Simulation summary

Bi2CSc2Ti2 (No. 139) by DFT (r2SCAN) → density of states within about 0.2 eV of the Fermi level 0.727 states/eV per atom
FeCoPtNi5 (P4/mmm) by DFT (r2SCAN) → density of states within about 0.4 eV of the Fermi level 0.856 states/eV per atom, spin polarisation near the Fermi level -66.25 %, largest spin moment on one atom 3.086 μB